Computed values

Crystal, Case, Functional, Remark, C_Q (e²qQ/h) of ¹⁷O [MHz]
amorphous oxide with a metal composition of In:Ga:Zn = 3:1:2, "O atom (bonded to 2 In and 2 Zn; 2.43 Å from the defect) at interstitial H (charge -1; as H on metal; nearest metals Zn at 1.8 Å, In at 1.9 Å, In at 2.8 Å, Zn at 3.1 Å and Ga at 3.3 Å)", LAK on r2SCAN geometries, such values missed their lab check; a learned potential made the glass; usually not the lowest form at this charge, -2.71
amorphous InGaZnO4 quenched at 270 K/ps, "O atom (bonded to 1 In and 2 Zn; to 1 In, 1 Ga and 2 Zn without the defect; 2.90 Å from the defect) at an O vacancy (charge 0; the missing O was bonded to 1 In, 1 Ga and 1 Zn; nearest metals Ga at 1.6 Å, In at 2.4 Å, Zn at 2.5 Å, Zn at 2.8 Å and In at 3.0 Å)", LAK on r2SCAN geometries, such values missed their lab check; a learned potential made the glass; it may ionize in a larger cell, 3.71